Q: What does DFT (r2SCAN) give for Al3GaS3Se3 (space group R3)?
A: The enthalpy of formation is -0.93 eV per atom.

Q: What does DFT-PBEsol give for ordered Fe3Sn0.5Ge0.5 (space group P4/mmm, no. 123)?
A: The enthalpy of formation is -0.02 eV per atom.

Q: What does LAK give for stannite Cu2ZnSiTe4 (remark: doubtful: it includes the strain energy of another functional's geometry)?
A: The enthalpy of formation is -0.24 eV per atom.

Task: estimate the TM result for CsCd2GaSe4 (space group I-42m, no. 121).
Answer: enthalpy of formation -0.67 eV per atom

Task: estimate the MS0 result for CaAgIn2 (space group R3m, no. 160).
Answer: enthalpy of formation -0.36 eV per atom

Task: estimate the r2SCAN+SOC result for Pb2Sn3HgTe6 (space group Cm, no. 8) (remark: doubtful: it includes the strain energy of another functional's geometry).
Answer: enthalpy of formation -0.26 eV per atom

Q: What does PET-OMat-S (machine-learned potential) give for ordered In0.6Ga0.2Al0.2N (space group R3m, no. 160)?
A: The enthalpy of formation is -0.28 eV per atom.

Q: What does PET-OMAD-S (machine-learned potential) give for Ta2WAl (space group P4/mmm)?
A: The enthalpy of formation is -0.15 eV per atom.